| Formula | Space group | Case | Functional | Theoretical band gap [eV] |
|---|---|---|---|---|
| trigonal ordered MoS₀.₅SeTe₀.₅ | P3m1 | +3% (0001) biaxial strain | HSE06 hybrid DFT | 0.3 |